DFT results

Experimentally, Zr0.5Ti0.5O2 (Pbcn) has a refractive index of 2.2 (film, at 500 nm). According to PBEsol, ordered Zr₀.₅Ti₀.₅O₂ (space group No. 109) (pressure: 3 GPa) has a lowest ω_opt(Γ) (< 0 if imaginary) of 69.45 cm-1, a one-third of the trace of the high-frequency dielectric tensor of 6.400, an orientationally averaged refractive index in the long-wavelength limit of 2.530 and an optical anisotropy Δn (ne − no) of 0.164.
According to PBEsol, Cr₃W₆Re₂ (space group No. 12) has a lowest ω_opt(Γ) (< 0 if imaginary) of 56.38 cm-1.
According to PET-OMat-S (machine-learned potential), Ta₂PdSb₃ (space group No. 115) has a lowest ω_opt(Γ) (< 0 if imaginary) of 79.21 cm-1.
According to HSE06, Hf₃Zr₃PtCu (space group No. 146) has a lowest ω_opt(Γ) (< 0 if imaginary) of 74.39 cm-1.